{"formula": "Ba2 Bi1 In1 S5", "sg": "Cmc2_1", "xc": "DFT-r2SCAN", "minimum optical phonon frequency ω_min at the Γ point (imaginary modes negative) [cm⁻¹]": 33.45}
{"formula": "cadmium metaniobate", "sg": "C2/m", "xc": "DFT-PBEsol", "CBM effective mass [m_e]": 1.41}
{"formula": "Mn4 Nb1 Ti1", "sg": "F-43m", "xc": "DFT-r2SCAN", "remark": "doubtful", "total magnetic moment per atom [μ_B/atom]": 0.90}
{"formula": "LaCoNiAs2", "sg": "I-4m2", "case": "-2% uniaxial strain along [001]", "xc": "DFT-PBEsol", "average transverse strain [%]": 0.663}
{"formula": "Ag3 Cu3 Nb1 Ta1", "sg": "P4mm", "xc": "PET-OMAD-S (machine-learned potential)", "atomic volume [A^3/atom]": 14.9}
{"formula": "CuAl", "sg": "Pm-3m", "case": "+2.4% biaxial strain in the (001) plane", "xc": "HISS", "remark": "doubtful", "ΔE vs. the undeformed cell [meV atom⁻¹]": 0.703}
{"formula": "Cu1 Mo4 Nb1 Pt2", "sg": "P-4m2", "xc": "DFT-HSE06", "minimum optical phonon frequency ω_min at the Γ point (imaginary modes negative) [cm⁻¹]": 81.67}
{"formula": "O12 Sb6 W1", "sg": "R-3", "xc": "DFT-PBEsol", "Debye temperature (elastic) [K]": 219.4}
{"formula": "Mg2NiAu4", "sg": "I4/mmm", "xc": "DFT-PBEsol", "formation energy per atom [eV per atom]": -0.34}
{"formula": "B2 Ni2 Y1", "sg": "C2/c", "xc": "DFT-r2SCAN", "lattice parameter a [Å]": 8.377, "b-axis length [Å]": 5.280, "lattice parameter c [Å]": 6.802, "crystallographic density D_x [g/cc]": 6.300, "⟨d_NN⟩ [Å]": 2.049, "conventional-cell β [deg]": 127.0}
{"formula": "gallium(III) telluride", "sg": "R-3m", "case": "on the lattice of In2Te3", "xc": "AM05+SOC", "density of electronic states g(E) within roughly 0.2 eV on either side of the Fermi level [states/eV per atom]": 0.502}
{"formula": "Co2P2SeS", "sg": "P21", "xc": "r²SCAN+rVV10", "enthalpy of mixing ΔH_mix from the P213 end members CoPS and CoPSe [meV atom⁻¹]": 14.82}